Simulation summary

Cd3STe2 (space group P1), Cl_Te center (site 2 of 4), 1 out of 8 | DFT-r2SCAN | substitution energy -0.02 eV
GaSe (space group P-6m2), C substituting for Se (site 1 of 2), 1 in 16 | HSE06+D3(BJ) (remark: doubtful: it includes the strain energy of another functional's geometry) | substitution energy 4.60 eV
BiSeO3Cl (space group P212121), Te substituting for Se, 1 in 4 | DFT-HSE06 (remark: doubtful: two programs disagree under PBEsol) | substitution energy -0.55 eV
TiV4W (space group F-43m), Cr_W center, 1 out of 4 | LAK (remark: doubtful: it includes the strain energy of another functional's geometry) | substitution energy 1.71 eV
V7Ir (space group I4/mmm), Mo substituting for V (site 2 of 3), 1 in 28 | DFT-r2SCAN | substitution energy -0.13 eV
Cu2GeS3 (space group Imm2), Te_S center (next to 2 Cu and 2 Ge), 1 out of 15 | DFT-PBEsol | substitution energy 0.85 eV
Ba2IrNbO6 (space group Fm-3m), Rb_Ba center, 1 out of 6 | OFR2 (remark: doubtful: it includes the strain energy of another functional's geometry) | substitution energy 3.07 eV
211 MAX phase AlCV2, Zr_V center, 1 out of 16 | DFT-HSE06 | substitution energy 0.65 eV
Cu4Sc3Si4 (space group C2/m), Pb_Si center (3-fold site), 1 out of 12 | DFT-HSE06 | substitution energy 1.58 eV
CoSn2Ta6 (space group P31m), Pb_Sn center, 1 out of 6 | DFT-PBEsol | substitution energy 1.21 eV
B19 PdTi (space group Pmma), Nb_Ti center, 1 out of 16 | DFT-HSE06 (remark: doubtful: the cells may differ in a second way, such as a distortion that only some of them made, so their differences needn't come from the stated change) | substitution energy 0.31 eV
TiPdGe (space group P31m), Ru substituting for Ti, 1 in 9 | DFT-HSE06 | substitution energy 1.84 eV
B2MnRh5Sc2 (space group P4/mbm), Co_Mn center, 1 out of 4 | optPBE-vdW (remark: not the ground state; doubtful: it includes the strain energy of another functional's geometry) | substitution energy 0.72 eV
LiLa2FeO6 (space group R-3), Ti substituting for La, 1 in 8 | DFT-r2SCAN (remark: not the ground state) | substitution energy 2.45 eV
AsSe2 (space group C2/m), Bi_Se center (next to 1 Se), 1 out of 24 | r2SCAN+D3(BJ) | substitution energy 0.51 eV
F2Ra2Te (space group I4/mmm), As_Te center, 1 out of 5 | BEEF-vdW (remark: doubtful: the cell's symmetry or starting geometry may have kept it from a lower structure) | substitution energy 2.47 eV